Calculated properties

| compound | symmetry | system | method | remark | theoretical bandgap of the PV cell absorber [eV] | observed |
|---|---|---|---|---|---|---|
| KMgZnSbTe | Pnma, No. 62 | light: 638, lifetime: 1, gap: HSE06, bands: semilocal, shift: 0.62 | HSE06, with r2SCAN's spin-orbit correction and a shift set by hand | with an input set by hand | 1.73 | - |
| ordered Cd0.5Zn0.5S | Pmn2_1, No. 31 | - | HSE06, with r2SCAN's spin-orbit correction | - | 2.50 | - |
| Ba4Sb2Te | I-42d | light: 638, lifetime: 1, gap: HSE06, bands: semilocal | HSE06, with r2SCAN's spin-orbit correction | - | 1.41 | - |
| ordered In0.125Ga0.875As | F-43m, No. 216 | - | HSE06, with r2SCAN's spin-orbit correction | - | 0.90 | - |
| Ca2PbTe3 | Immm, No. 71 | light: 638, lifetime: 1, gap: HSE06, bands: semilocal | HSE06, with r2SCAN's spin-orbit correction | - | 1.73 | - |
| Pb5SnO8 | P2/m, No. 10 | light: 450, lifetime: 1, gap: HSE06, bands: semilocal | HSE06, with r2SCAN's spin-orbit correction | - | 2.38 | - |
| Sr4Bi2Te | I-42d, No. 122 | light: sun, lifetime: 1, gap: HSE06, bands: semilocal | HSE06, with r2SCAN's spin-orbit correction | - | 1.10 | - |
| AgGa3As2Se2 | P-4m2, No. 115 | - | HSE06, with r2SCAN's spin-orbit correction | - | 0.88 | - |
| ordered Cd0.2Zn0.8Te | I-4m2, No. 119 | light: lamp, lifetime: 1, gap: HSE06, bands: semilocal | HSE06, with r2SCAN's spin-orbit correction | - | 1.74 | - |
| chalcopyrite CdGeP2 | I-42d, No. 122 | light: lamp, lifetime: 1, gap: HSE06, bands: semilocal | HSE06, with r2SCAN's spin-orbit correction | - | 1.67 | band gap = 1.72 eV (chalcopyrite, 298 K, direct) |
| Ag2MgSiTe4 | I-4, No. 82 | light: sun, lifetime: 1, gap: HSE06, bands: semilocal | HSE06, with r2SCAN's spin-orbit correction | - | 1.61 | - |
| enargite-type Cu3PS4 | - | light: 520, lifetime: 1, gap: HSE06, bands: semilocal | HSE06, without spin-orbit coupling | - | 2.25 | - |